Computed values

At the DFT-r2SCAN level, the AuSb (110) surface in Fm-3m (8.0 Å thin film) (remark: doubtful) shows a DOS within ~0.2 eV of E<sub>F</sub> of 0.504 states/eV per atom.